Calculated properties

formula, case, theory, remark, mean length of the stretching bonds [Å]
amorphous SiO2 with 4.1 Si-CH3 per nm², "band of the C-H stretch of CH3 bonded to Si (one mode per cell), slab model with a cell area of 1.5 nm²", rev-vdW-DF2, "one small patch, and a learned potential made the glass", 1.085
clean Si(001)-2×1, "band of the Ge-Si stretch of SiH2 bonded to C and Ge (one mode per cell) at the reacting site after the step SiH3CH3(g) → SiH2CH3* + H* (at neighbouring atoms of two dimers in one row (bare Si and bare Ge)), 2.4 nm² cell", rev-vdW-DF2, the product may have lower forms, 2.389